r2SCAN run on monoclinic ZrNbO4 (No. 12), Zr_{Nb} (q = 0), 36-atom cell, from the pure elements finished: E_form = -2.5 eV
PBEsol+D3 run on monoclinic Cd3HgZn4S8 (No. 6), F_{i} (q = 0), 32-atom cell, from the pure elements finished: E_form = -1.6 eV
optPBE-vdW run on tetragonal La3In4Ge (No. 140), V_{In} (q = 0), 32-atom cell, from the pure elements (remark: doubtful: it includes the strain energy of another functional's geometry) finished: E_form = 1.3 eV
LDA run on Ge2Bi2S2Te3 (R3m), neutral Te vacancy (next to 3 Ge), 36-atom cell, from the pure elements (remark: doubtful: it includes the strain energy of another functional's geometry) finished: E_form = 2.4 eV
PBEsol run on orthorhombic SrCu2Al3 (No. 63), Cu_{i} (q = 0), 24-atom cell, from the pure elements finished: E_form = 1.5 eV
r2SCAN run on trigonal Al6P2As3Sb (No. 156), P_{Sb} (q = 0), 48-atom cell, from the pure elements finished: E_form = -1.3 eV
PBEsol run on trigonal IrAg2CuAl4 (No. 156), Ir_{Al} (q = 0) (next to 3 Ir), 32-atom cell, from the pure elements finished: E_form = 1.4 eV
PET-MAD-S 1.6 (machine-learned potential) run on tetragonal Ag2GaAlSe4 (No. 82), Ag_{Ga} (q = 0), 32-atom cell, from the pure elements finished: E_form = 2.4 eV
PBEsol run on tetragonal Mo5CuAl2 (No. 115), V_{Cu} (q = 0), 32-atom cell, from the pure elements finished: E_form = 1.5 eV
PBEsol run on rhombohedral ordered Hg0.5Mg0.5Te (No. 160), Te_{Hg} (q = 0), 28-atom cell, from the pure elements (remark: doubtful) finished: E_form = 1.4 eV
rev-vdW-DF2 run on hexagonal Zr2ZnN (No. 194), V_{Zr} (q = 0), 32-atom cell, from the pure elements (remark: doubtful: it includes the strain energy of another functional's geometry) finished: E_form = 3.6 eV
optB88-vdW run on TiSn4Se10 (P-3m1), neutral H interstitial, 45-atom cell, from the pure elements (remark: doubtful: it includes the strain energy of another functional's geometry) finished: E_form = 0.7 eV
HSE06 run on YCu6O8 (Fm-3m), neutral O vacancy, 60-atom cell, from the pure elements (remark: doubtful: it includes the strain energy of another functional's geometry) finished: E_form = 1.2 eV
r²SCAN-L run on orthorhombic WPd2 (No. 71), Pd_{W} (q = 0), 27-atom cell, Pd-rich (remark: doubtful: it includes the strain energy of another functional's geometry) finished: E_form = 0.0 eV
r2SCAN run on monoclinic SrMg3SnN4 (No. 8), V_{Mg} (q = 0) (site 3 of 3), 27-atom cell, from the pure elements finished: E_form = 6.1 eV
PBEsol run on Ba6IrPtAu2 (R3), neutral Ba vacancy (site 1 of 2), 30-atom cell, from the pure elements finished: E_form = 2.3 eV